Calculated properties

According to r2SCAN, an In atom (bonded to 6 O; 2.96 Å from the defect) at an O vacancy holding two H (charge +2; as one H on metal and a hydroxyl; the missing O was bonded to 3 In; nearest metals In at 1.9 Å, In at 2.2 Å, In at 2.7 Å, In at 3.1 Å and In at 3.3 Å) in amorphous InZnO_x (In/Zn = 5/1) (remark: not checked against measurements; a learned potential made the glass; without the cell's charged background, about 0.2 eV higher per unit of positive charge; with the core hole its sign may differ) has an initial-state In 1s core-level shift (CLS) from the mean In binding energy in the defect-free film of -0.16 eV and an initial-state In 1s core-level binding energy shift relative to the same atom in the defect-free structure of 0.42 eV.
According to RPBE at r²SCAN's lattice, an oxygen vacancy defect complexed with hydrogen in an interstitial position in α-quartz GeO2 (charge +1, C1 symmetry, local vibrational mode: the 3rd highest of 4, a bend or wag of H across its bond to O, in a phonon gap) (remark: its lab check passed, but had no case like this) has a harmonic vibrational frequency of 707 1/cm.
At the HSE06 level, indium at a substitutional site complexed with carbon in an interstitial position in diamond cubic Si [#227] (total magnetic moment 1 μB for q = 0 and 0 μB for q = -1) shows an ε(0/1-) − E_v of 0.66 eV and an E_c − ε(0/1-) of 0.48 eV.
At the harmonic transition-state theory on optB88-vdW//rev-vdW-DF2 level, the reaction N2H4* → 2 NH2* on Ir(111) precovered with 2.5 Me-amd per nm² (1.61 nm² cell, Me-amd: N,N'-dimethylacetamidinate) (remark: the same calculation in rev-vdW-DF2 missed its lab check on clean surfaces' barriers) shows a log10 of the forward rate constant in s⁻¹ at 200 °C of 8.7, a log10 of the forward rate constant in s⁻¹ at 300 °C of 9.3, a log10 of the forward rate constant in s⁻¹ at 400 °C of 9.8 and a log10 of the reverse rate coefficient in s⁻¹ per surface site at 300 °C, for unit coverages of the reacting species of 1.2.
According to r2SCAN, Ni on Y's site in rhombohedral YOF [R-3m] (remark: this charge state isn't settled) has a shortest Ni–O separation, defect charge +3 of 1.84 Å and a Ni displacement from the ideal lattice site, charge state +3 of 0.63 Å.
At the DD-r²SCAN level, silicon on the indium site complexed with hydrogen in an interstitial position in zinc-blende InP (global-minimum configuration found for each charge state) (remark: the pair may not be bound) shows an ε(2+/0) − E_v of 0.73 eV, a pressure coefficient of the energy separation from the VBM up to the (+2/0) level of -41 meV/GPa and a ∂(E_CBM − ε(+2/0))/∂P of 129 meV/GPa.
According to harmonic transition-state theory on rev-vdW-DF2, the reaction RuCl2(CO)3* → RuCl2(CO)2* + CO* on Al-terminated RuAl(100) precovered with 14.9 Al per nm² (1.07 nm² cell) (remark: this method missed its lab check on clean surfaces' barriers; it may split as it lands; the layer is metastable; only an estimate, as no saddle converged; may be too fast, as any rise to the separated fragments isn't counted; further bonds break past the saddle) has a log10 of the forward rate constant in s⁻¹ at 200 °C of 3.9, a log10 of the forward rate constant in s⁻¹ at 300 °C of 5.5 and a log10 of the forward rate constant in s⁻¹ at 400 °C of 6.6.
According to ωB97M-V/C-PCM//B3LYP-D4, the aqueous cleavage of the Si-O bond of Si(OH)2-O in the ring Si(OH)2O(Si(OH)2O) (a cluster model of strained SiO2) by H3PO4 (3 further explicit waters, etchant at 1 mol/L, an alternative to the lowest path found, associative path) (remark: this method missed its lab check; a structure keeps a stray imaginary mode) has a Gibbs free energy of activation ΔG‡ at 25 °C for the greatest climb from the reactants or any previously reached minimum of 24.1 kJ/mol.